{"formula": "KAuTe2", "sg": "P4/mbm", "case": "(100) surface, 16.1 Å film", "xc": "revTPSS", "ionization potential (IP) [eV]": 5.2}
{"formula": "NdCo2P2", "sg": "I4/mmm", "xc": "DFT-PBEsol", "mean atomic volume [Å³ per atom]": 14}
{"formula": "VRh2", "sg": "#62", "case": "(100)-oriented surface, 10.3 Å slab", "xc": "DFT-r2SCAN", "work function [eV]": 4.4}
{"formula": "LaPdPb", "sg": "#189", "case": "(10-10)-oriented surface, 6.7 Å slab", "xc": "DFT-PBEsol", "surface formation energy [J/m²]": 1.1}
{"formula": "Sc3In2Al3N8", "sg": "#10", "case": "tin-on-aluminum substitution (site 1 of 2), 1 of 6 replaced", "xc": "DFT-r2SCAN", "cell length a [Å]": 5.399, "b [Å]": 6.278, "unit cell dimension c [Å]": 5.402, "⟨d_NN⟩ (dopant site, 6-fold coordination) [Å]": 2.177, "per-atom volume change ΔV/V_0 [%]": 2.426}
{"formula": "CaAgF4", "sg": "#88", "case": "(110)-oriented surface, 8.1 Å slab", "xc": "DFT-PBEsol", "electron affinity [eV]": 7.1}
{"formula": "SrMgZn2Si2", "sg": "#164", "case": "(11-20)-oriented surface, 4.2 Å slab", "xc": "MS-PBEl", "remark": "doubtful: it includes the strain energy of another functional's geometry", "surface formation energy [J/m²]": 0.7}
{"formula": "Nb2Zn3Ga", "sg": "#166", "case": "zirconium-on-niobium substitution, 1 of 8 replaced", "xc": "r2SCAN+SOC", "substitution energy E_sub [eV]": -0.3}
{"formula": "TaMoSiC3", "sg": "#8", "xc": "DFT-HSE06", "mean atomic volume [Å³ per atom]": 12}
{"formula": "Mo2Zn", "sg": "#164", "case": "(10-10)-oriented surface, 15.3 Å slab", "xc": "DFT-PBEsol", "surface formation energy [J/m²]": 3.2}
{"formula": "KICl2", "sg": "#194", "xc": "DFT-r2SCAN", "direction-averaged hole mass m_h (harmonic mean) [m_e]": 1.919}
{"formula": "AgCu", "sg": "#123", "case": "(110)-oriented surface, 4.1 Å slab", "xc": "DFT-HSE06", "calculated VBM–CBM gap [eV]": 0.0}
{"formula": "Mn3SnC", "sg": "#221", "case": "boron-on-carbon substitution, 1 of 7 replaced", "xc": "HSE03", "total spin moment m_s of the cell [μB]": 64.79, "max. atomic spin moment m_s [μB]": 3.023}
{"formula": "CsCl-type CoSi", "sg": "#221", "case": "zinc-on-cobalt substitution, x_Zn = 3.12%", "xc": "mTASK", "electronic density of states near the Fermi level (within about 0.4 eV) [states/eV per atom]": 0.505, "spin polarization near the Fermi level [%]": -64.01, "total spin moment m_s of the cell [μB]": 24.17, "max. atomic spin moment m_s [μB]": 0.897}
{"formula": "Fe3Ni4Ga", "sg": "#139", "xc": "DFT-PBEsol", "c13 [GPa]": 163.6, "c33 [GPa]": 302.1, "c44 [GPa]": 117.4, "max. atomic spin moment m_s [μB]": 2.517, "Poisson's ratio (Hill)": 0.308, "isotropic aggregate V_P [km/s]": 5.992}
{"formula": "Rb3FeO3", "sg": "C2/m", "case": "In substituting for Fe, 1 in 4", "xc": "MS0", "total spin moment m_s of the cell [μB]": 5, "max. atomic spin moment m_s [μB]": 3.931}